Computed values

At the r2SCAN+rVV10 level, Y2Al3GaN6 (space group P1) (remark: doubtful: it includes the strain energy of another functional's geometry) shows an energy relative to the composition-weighted average of YAl$_{2}$N$_{3}$ and YGa$_{2}$N$_{3}$ in their Cmc21 forms of 0.899 meV/atom.
At the r2SCAN+rVV10 level, YAlGaN$_{3}$ (space group Cc) (remark: doubtful: it includes the strain energy of another functional's geometry) shows an energy relative to the composition-weighted average of YAl$_{2}$N$_{3}$ and YGa$_{2}$N$_{3}$ in their Cmc21 forms of 0.632 meV/atom.